Calculated properties

r2SCAN ΔSCF on r2SCAN+rVV10 geometries gives a C atom (bonded to 2 F and C, and to Hf of the surface) of intact adsorbed hexafluorobutadiene on pristine (-111) facet of m-HfO<sub>2</sub> (coverage 0.76 per nm²) (remark: not checked against measurements; at best metastable, as a reacted form is lower) a core-level C 1s binding-energy shift (relative to C bonded to 2 F and C in gaseous C4F6) of -2.89 eV, an initial-state part of the C 1s shift (relative to C bonded to 2 F and C in gaseous C4F6) of -1.64 eV and a final-state (screening) part of the C 1s shift (relative to C bonded to 2 F and C in gaseous C4F6) of -1.25 eV. RPBE ΔSCF on r2SCAN+rVV10 geometries gives a C atom (in a molecule with no bond to the surface; bonded to 3 H and Si; one of 3 alike) of intact adsorbed SiMe3(NMe2) on Ru(0001) with 1 ML of H in fcc sites (coverage 0.99 per nm²) (remark: not checked against measurements; the hole is probably overscreened in this small cell) a core-level C 1s binding-energy shift (relative to C bonded to 3 H and Si in gaseous SiMe3(NMe2), after adding the adsorbate-free surface's work function) of -0.96 eV. r2SCAN ΔSCF on r2SCAN+rVV10 geometries predicts that a C atom (bonded to 3 H and C) of intact adsorbed acetic acid on clean bixbyite In<sub>2</sub>O<sub>3</sub>(111) surface (coverage 0.56 per nm²) (remark: not checked against measurements; at best metastable, as a reacted form is lower) has a core-level C 1s binding-energy shift (relative to C bonded to 3 H and C in gaseous AcOH) of -2.43 eV, an initial-state part of the C 1s shift (relative to C bonded to 3 H and C in gaseous AcOH) of -1.03 eV and a final-state (screening) part of the C 1s shift (relative to C bonded to 3 H and C in gaseous AcOH) of -1.40 eV. r2SCAN ΔSCF on r2SCAN+rVV10 geometries gives a C atom (in C11H20O2; bonded to 4 C; one of 2 alike) of reacted 2,2,6,6-tetramethyl-3,5-heptanedione (enol) (turned into C12H23O2 (with CH3 from the slab, on Si)) on am-SiO<sub>2</sub> with a surface concentration of 4.1 Si-CH<sub>3</sub> moieties per nm² (coverage 0.34 per nm²) (remark: not checked against measurements; one small patch, and a learned potential made the glass; other products may be lower) a core-level C 1s binding-energy shift (relative to C bonded to 4 C in gaseous Hthd, a mean over 2 such atoms) of -1.11 eV, an initial-state part of the C 1s shift (relative to C bonded to 4 C in gaseous Hthd, a mean over 2 such atoms) of -0.49 eV and a final-state (screening) part of the C 1s shift (relative to C bonded to 4 C in gaseous Hthd, a mean over 2 such atoms) of -0.62 eV. r2SCAN ΔSCF on HSE06 geometries gives a C atom (bonded to 1 H at 1.08 Å and 3 C at 1.62 to 1.66 Å; 1.2 Å from the defect's centre; 0.9 Å into the 4H-SiC from the interface at the Si face (0001) of 4H-SiC) at a regular C-C bond with added 2 F (charge -2; 0.2 Å into the amorphous SiO2 from the interface at the Si face (0001) of 4H-SiC) in a stack of 4H-SiC with SiO<sub>2</sub> films on its polar faces (model 4) (remark: atoms' shifts narrowly missed their lab check; one small model of the interface; the passivant doesn't stay bonded at the defect) a core-level C 1s binding-energy shift (relative to the same atom without the defect) of -1.35 eV. r2SCAN ΔSCF on r2SCAN+rVV10 geometries gives a C atom (bonded to 3 H and C; one of 4 alike) of intact adsorbed SiH2(NEt2)2 on pristine Ir(111) (coverage 0.63 per nm²) (remark: not checked against measurements; at best metastable, as a reacted form is lower) a core-level C 1s binding-energy shift (relative to C bonded to 3 H and C in gaseous SiH2(NEt2)2, after adding the adsorbate-free surface's work function) of -0.51 eV, an initial-state part of the C 1s shift (relative to C bonded to 3 H and C in gaseous SiH2(NEt2)2, after adding the adsorbate-free surface's work function) of 1.36 eV and a final-state (screening) part of the C 1s shift (relative to C bonded to 3 H and C in gaseous SiH2(NEt2)2, after adding the adsorbate-free surface's work function) of -1.87 eV. r2SCAN ΔSCF on r2SCAN+rVV10 geometries predicts that a C atom (bonded to 3 H and C) of intact adsorbed BuNH2 on pristine W(110) (coverage 0.88 per nm²) (remark: not checked against measurements; the hole is probably overscreened in this small cell) has a core-level C 1s binding-energy shift (relative to C bonded to 3 H and C in gaseous BuNH2, after adding the adsorbate-free surface's work function) of -0.77 eV and a final-state (screening) part of the C 1s shift (relative to C bonded to 3 H and C in gaseous BuNH2, after adding the adsorbate-free surface's work function) of -1.81 eV. HSE06 ΔSCF on r2SCAN+rVV10 geometries gives a C atom (in C2H3O2; bonded to 2 O and C, and to C of the surface) of reacted acetic acid (split into C2H3O2 (on C) and H (on C)) on bare diamond(100), with symmetric dimers (2×1) (coverage 0.99 per nm²) (remark: not checked against measurements; other products may be lower) a core-level C 1s binding-energy shift (relative to C bonded to 2 O and C in gaseous AcOH) of -2.15 eV.